[r2SCAN] a-In-W-Zn-O (In:W:Zn = 3:1:2) containing an H_i defect, Fermi energy at EC, chemical potential set by ½H2 (remark: a learned potential made the glass; the activation energy is too high, to judge by measurements on In-Ga-Zn oxides): σ(E_f,min + Em,LR) over samples, q = +1 = 0.05 eV